First-principles data

According to rev-vdW-DF2, the band of the symmetric C-H stretch of CH3 bonded to Hf (one mode per cell) at the reacting site after the step O-H* + Hf(MeCp)2Me(OMe) → O-Hf(MeCp)2Me* + MeOH on α-cristobalite SiO2(101) with 4.9 single silanols per nm² (1.6 nm² cell) (remark: not checked against measurements; the product may have lower forms) has an IR intensity per cell with the field normal to the surface of 3.7 km/mol.